| compound | space group | case | method | remark | result |
|---|---|---|---|---|---|
| Ge2AsTe6 | C2/c | As self-interstitial (As_i) | r2SCAN+rVV10 | - | As–host binding energy for a single guest atom -0.33 eV; relaxation volume Ω_rel of an interstitial arsenic atom 67.6 Å^3; change in total magnetic moment of the cell on adding one As atom 0.00 μB |
| Hf2TiN3 | I4/mmm | interstitial As atom (As_i) | r²SCAN | - | As–host binding energy for a single guest atom -7.08 eV; relaxation volume Ω_rel of an interstitial arsenic atom 23.3 Å^3; change in total magnetic moment of the cell on adding one As atom 0.00 μB |
| Hg2ZnTe3 | Cc | interstitial As atom (As_i) | r2SCAN+rVV10 | - | As–host binding energy for a single guest atom -2.22 eV; change in total magnetic moment of the cell on adding one As atom 0.00 μB |
| AlZr4N3 | P6_3/mmc | interstitial As atom (As_i) | r²SCAN | with the framework broken | As–host binding energy for a single guest atom -0.05 eV |
| Sc3C4 | P4/mnc | interstitial As | r²SCAN | with one C atom pushed out of its site | As–host binding energy for a single guest atom -3.30 eV; relaxation volume Ω_rel of an interstitial arsenic atom 28.5 Å^3 |
| Sr2RhO3 | Immm | interstitial As atom (As_i) | r²SCAN | may include the filling of a band, with the framework broken | As–host binding energy for a single guest atom -3.16 eV |
| Co13Ir2 | P-1 | interstitial As atom (As_i) | r²SCAN | with the framework broken | As–host binding energy for a single guest atom -3.14 eV |
| Gd3Y13O24 | P1 | interstitial As | r²SCAN | - | As–host binding energy for a single guest atom -5.11 eV; relaxation volume Ω_rel of an interstitial arsenic atom 17.8 Å^3; change in total magnetic moment of the cell on adding one As atom -1 μB |
| Zr4N | Cmce | interstitial As | r²SCAN | - | As–host binding energy for a single guest atom 1.09 eV; relaxation volume Ω_rel of an interstitial arsenic atom 22.4 Å^3; change in total magnetic moment of the cell on adding one As atom 0.00 μB |